{"compound": "YInSc4Al4N10", "space_group": "P-1", "method": "DFT-PBE", "conduction-band effective mass [mₑ]": 0.44}